{"compound": "KSmP2S6", "space_group": "P21", "method": "GGA-PBE", "remark": "4f moments left out", "net magnetization [μB per atom]": 0.00}
{"compound": "TlInP2", "space_group": "P-421m", "method": "r2SCAN+rVV10", "net magnetization [μB per atom]": 0.00}
{"compound": "LuAgF4", "space_group": "P3", "method": "HSE", "net magnetization [μB per atom]": 0.00}
{"compound": "Ta", "space_group": "Im-3m", "method": "GGA-PBE", "net magnetization [μB per atom]": 0.00}
{"compound": "NaLi3GeO4", "space_group": "Ama2", "method": "GGA-PBE", "net magnetization [μB per atom]": 0.00}
{"compound": "Fe2Ga5Cl9", "space_group": "I4mm", "method": "r2SCAN+rVV10", "net magnetization [μB per atom]": 0.00}
{"compound": "rocksalt SmBi", "method": "r2SCAN+rVV10", "remark": "4f moments left out", "net magnetization [μB per atom]": 0.00}
{"compound": "CsPb2BiF8", "space_group": "P-3m1", "method": "HSE", "net magnetization [μB per atom]": 0.00}
{"compound": "Sr2HgS3", "space_group": "Cmcm", "method": "r²SCAN", "net magnetization [μB per atom]": 0.00}
{"compound": "Tl2MnO3", "space_group": "C2/c", "method": "r2SCAN+U", "net magnetization [μB per atom]": 0.00}
{"compound": "ZrCu2Si2", "space_group": "I4/mmm", "method": "r²SCAN", "net magnetization [μB per atom]": 0.00}
{"compound": "CuS", "space_group": "F-43m", "method": "r2SCAN+rVV10", "net magnetization [μB per atom]": 0.00}
{"compound": "Rb5K5Cd3O8", "space_group": "P1", "method": "r²SCAN", "net magnetization [μB per atom]": 0.00}
{"compound": "MnNiP", "space_group": "P-62m", "method": "DFT-LDA", "net magnetization [μB per atom]": 0.00}
{"compound": "MnVO(PO4)", "space_group": "C2/c", "method": "r²SCAN", "net magnetization [μB per atom]": 0.38}
{"compound": "La3Ni2Si2B12", "space_group": "I4/mmm", "method": "r²SCAN", "net magnetization [μB per atom]": 0.00}
{"compound": "NbSb2", "space_group": "C2/m", "method": "GGA-PBE", "net magnetization [μB per atom]": 0.00}
{"compound": "Os3Al4Ge2", "space_group": "P4/mmm", "method": "r²SCAN", "net magnetization [μB per atom]": 0.00}
{"compound": "CsBe4As3", "space_group": "P4/mmm", "method": "r2SCAN+rVV10", "net magnetization [μB per atom]": 0.00}
{"compound": "TiNi5", "space_group": "P6/mmm", "method": "GGA-PBE", "net magnetization [μB per atom]": 0.18}
{"compound": "Ti3N", "space_group": "P6322", "method": "GGA-PBE", "net magnetization [μB per atom]": 0.00}
{"compound": "Co4F11", "space_group": "P1", "method": "r²SCAN", "net magnetization [μB per atom]": 0.06}
{"compound": "Cs2Pt3Se5", "space_group": "R-3m", "method": "HSEsol", "net magnetization [μB per atom]": 0.00}
{"compound": "Lu3Y12Ni2", "space_group": "I4/mmm", "method": "r²SCAN", "net magnetization [μB per atom]": 0.03}